Calculated properties

Calculations on a V_N–2H complex near the interface of Si3N4 on the polar GaN faces (Si3N4/GaN interface #2 (N-polar, (000-1)), 1.4 Å on the amorphous Si3N4 side) with HISS (remark: one site in one model; shallow levels aren't counted; the passivant doesn't stay bonded at the defect) yield an equilibrium charge state with E_F = E_VBM of GaN of 3 e and a thermodynamically stable charge state at E_F = E_CBM in GaN of 1 e.